When WAl in P4/nmm is calculated with DFT (r2SCAN), the ρ is 11.41 g cm⁻³, the energy relative to the most stable decomposition products is 27 meV per atom, the E_coh is 5.90 eV/atom and the DOS at the Fermi level is 0.40 per eV per atom.

We ran DFT (r2SCAN) on GdPtAl2 in Cmcm and found that its ρ is 8.69 g cm⁻³, its energy relative to the most stable decomposition products is -15 meV per atom, its E_coh is 5.25 eV/atom and its DOS at the Fermi level is 0.40 per eV per atom.

When monoclinic LiAsSe₂ in Cc is calculated with r2SCAN+rVV10, the ρ is 4.53 g cm⁻³, the energy relative to the most stable decomposition products is -24 meV per atom and the E_coh is 3.16 eV/atom.

We ran r2SCAN+rVV10 on LuCoC2 in Amm2 and found that its ρ is 9.59 g cm⁻³, its energy relative to the most stable decomposition products is -56 meV per atom, its E_coh is 6.65 eV/atom and its DOS at the Fermi level is 0.38 per eV per atom.

When tetragonal Sc₄Mg₃Cu in P4/mmm is calculated with DFT (r2SCAN), the ρ is 3.00 g cm⁻³, the energy relative to the most stable decomposition products is 19 meV per atom, the E_coh is 3.22 eV/atom and the DOS at the Fermi level is 0.77 per eV per atom.

In the lab, BaCr2O4 (orthorhombic) shows a density of 4.9 g/cm³. We ran r2SCAN+rVV10 on monoclinic BaCr₂O₄ in P2₁/m and found that its ρ is 5.68 g cm⁻³ and its E_coh is 5.68 eV/atom.

We ran DFT (r2SCAN) on orthorhombic CaMgPb in Pnma and found that its ρ is 5.42 g cm⁻³, its energy relative to the most stable decomposition products is -87 meV per atom, its E_coh is 2.78 eV/atom and its DOS at the Fermi level is 0.04 per eV per atom.

In experiments on RuAsS (arsenopyrite type, P21/c), the density is 7.08 g/cm³ (298 K, X-ray density). We ran r2SCAN+rVV10 on RuAsS in P21 and found that its ρ is 7.02 g cm⁻³, its energy relative to the most stable decomposition products is 142 meV per atom and its E_coh is 4.76 eV/atom.